When LuBaRbSeO6 (space group F-43m) is calculated with r2SCAN, the formation energy is -2.19 eV/atom.